Simulation summary

Within r2SCAN+U, rubidium cobalt chromium fluoride (RbCoCrF6) [C2/m] is found to have a shear modulus of 29 GPa and a Young's modulus of 74 GPa.
tetragonal CrB was studied in r2SCAN, where its shear modulus equals 243.1 GPa and its Young's modulus equals 562 GPa.
Within r2SCAN+rVV10, Ti4Al3 intermetallic [P6/mmm] is found to have a shear modulus of 104 GPa and a Young's modulus of 244 GPa.
cuspidine-type Gd4Ga2O9 was studied in r2SCAN, where its shear modulus equals 61 GPa and its Young's modulus equals 155 GPa.